an O vacancy in amorphous InGaZnO4 of low density (5.24 g/cm³), mean over 7 sites with 1 In + 1 Ga + 1 Zn around the O site
functional: HSE06
remark: a learned potential made the glass; not checked against measurements
minimum activation energy for a single vacancy jump, charge state +2: 0.64 eV

H interstitial in amorphous In-Ga-Zn-O (In:Ga:Zn = 3:1:2), mean value over the sites
functional: HSE06
remark: a learned potential made the glass; not checked against measurements; only 8 of 28 sites gave a value; in r2SCAN it would probably ionise first at some sites; a larger cell would probably lower r2SCAN's barrier at most sites
lowest single-hop barrier from metal-bound H to hydroxyl, charge state -1: 1.27 eV

H_i defect in amorphous In-Zn oxide, cation ratio In:Zn = 1:3, average of 4 sites, each surrounded by 1 In + 2 Zn
functional: HSE06
remark: a learned potential made the glass; not checked against measurements; in r2SCAN it would probably ionise first at some sites; a larger cell would probably lower r2SCAN's barrier at some sites
minimum one-step diffusion barrier for H hopping between metal neighbors in the -1 charge state: 1.04 eV

H interstitial in amorphous In-Ga-Zn-O (In:Ga:Zn = 4:2:3), mean value over the sites
functional: HSE06
remark: a learned potential made the glass; not checked against measurements; in r2SCAN it would probably ionise first at some sites
minimum one-step diffusion barrier for H hopping between metal neighbors in the -1 charge state: 0.78 eV

interstitial H in amorphous In-Zn oxide (In:Zn = 2:1), mean over sites
functional: HISS
remark: a learned potential made the glass; not checked against measurements; in r2SCAN it would probably ionise first at some sites; a larger cell would probably lower r2SCAN's barrier at some sites
minimum one-step diffusion barrier for H hopping between metal neighbors in the -1 charge state: 1.07 eV

interstitial H in amorphous In-Ga-Zn oxide (In:Ga:Zn = 2:3:1), mean over sites
functional: HSE06 (relaxed in HSE06)
remark: a learned potential made the glass; not checked against measurements
minimum activation energy for a single proton jump to another O, charge state +1: 0.65 eV

O vacancy with one H inside, in amorphous InGaO (cation ratio In:Ga = 3:1), mean value over the sites
functional: HSE06 (relaxed in HSE06)
remark: a learned potential made the glass; not checked against measurements; in r2SCAN it would probably ionise first at some sites
lowest single-hop barrier from metal-bound H to hydroxyl, charge state +1: 1.21 eV
minimum one-step diffusion barrier for H hopping between metal neighbors in the +1 charge state: 1.59 eV

H_i defect in amorphous In-Ga oxide, cation ratio In:Ga = 1:5, mean value over the sites
functional: HSE06 (relaxed in HSE06)
remark: a learned potential made the glass; not checked against measurements
minimum activation energy for a single proton jump to another O, charge state +1: 0.80 eV

interstitial H in amorphous In-Ga-Zn oxide (In:Ga:Zn = 1:3:6), mean over sites
functional: HSE06
remark: a learned potential made the glass; not checked against measurements; in r2SCAN it would probably ionise first at some sites
minimum one-step diffusion barrier for H hopping between metal neighbors in the -1 charge state: 0.77 eV

H interstitial in amorphous In-Ga-Zn-O (In:Ga:Zn = 2:2:1), mean value over the sites
functional: HSE06
remark: a learned potential made the glass; not checked against measurements; only 11 of 32 sites gave a value; in r2SCAN it would probably ionise first at some sites; a larger cell would probably lower r2SCAN's barrier at most sites
lowest single-hop barrier from metal-bound H to hydroxyl, charge state -1: 1.21 eV

interstitial molecular H2 in amorphous indium gallium oxide (In:Ga = 2:1), mean across sites adjacent to voids
functional: DD-PBE0
remark: a learned potential made the glass; not checked against measurements
barrier height of the easiest single hop taking H2 to one H on metal and an OH group, charge state 0: 0.73 eV
lowest single-hop migration barrier of H2 in charge state 0: 1.19 eV

O vacancy occupied by two H in amorphous In-Ga-Zn oxide with In:Ga:Zn = 4:1:1, mean value over the sites
functional: DD-PBE0
remark: a learned potential made the glass; not checked against measurements; in r2SCAN it would probably ionise first at some sites
minimum one-step diffusion barrier for H hopping between metal neighbors in the 0 charge state: 0.91 eV

(H2)_i in amorphous In–Ga–Zn–O (In:Ga:Zn = 5:1:6), mean across sites adjacent to voids
functional: HSE06 (relaxed in HSE06)
remark: a learned potential made the glass; not checked against measurements
barrier height of the easiest single hop taking H2 to one H on metal and an OH group, charge state 0: 0.44 eV
lowest single-hop migration barrier of H2 in charge state 0: 1.05 eV

H interstitial in amorphous In-Ga-Zn-O (In:Ga:Zn = 1:4:1), mean value over the sites
functional: HSE06
remark: a learned potential made the glass; not checked against measurements; in r2SCAN it would probably ionise first at some sites; a larger cell would probably lower r2SCAN's barrier at some sites
lowest single-hop barrier from metal-bound H to hydroxyl, charge state -1: 1.23 eV

H interstitial in amorphous In-Ga-Zn-O (In:Ga:Zn = 5:1:3), mean value over the sites
functional: HSE06 (relaxed in HSE06)
remark: a learned potential made the glass; not checked against measurements; only 4 of 24 sites gave a value; in r2SCAN it would probably ionise first at some sites; a larger cell would probably lower r2SCAN's barrier at most sites
lowest single-hop barrier from metal-bound H to hydroxyl, charge state -1: 0.97 eV

vacant O site in amorphous Ga–Zn oxide (Ga:Zn = 2:1), O site coordinated to 3 Ga, mean of 9 sites
functional: HSE06
remark: a learned potential made the glass; not checked against measurements
minimum activation energy for a single vacancy jump, charge state +2: 0.80 eV